Calculated properties

r2SCAN meta-GGA gives double perovskite Ca3TeO6(11-3) a surface energy of 1.3 J m-2.
r2SCAN meta-GGA gives the (110) surface of NaSr2Ga7 (space group C222) a surface energy of 0.6 J m-2.